Task: estimate the DFT-r2SCAN result for CoPd2PtTe6 [No. 148] (at 0.5 GPa).
Answer: lattice constant a 6.937 Å, lattice constant c 16.62 Å, density 8.864 g/cm³, mean distance to the nearest neighbour 2.614 Å, shortest distance from Co to its first shell of neighbours 2.567 Å and longest distance from Co to its first shell of neighbours 2.567 Å

Task: estimate the DFT-PBEsol result for Mn2Ru5RhGa4 [No. 8] (+2% biaxial strain in the (010) plane) (remark: not the ground state).
Answer: lattice constant a 8.567 Å, lattice constant b 5.871 Å, lattice constant c 6.754 Å, density 10.28 g/cm³, mean distance to the nearest neighbour 2.555 Å and shortest distance from Ru to its first shell of neighbours 2.533 Å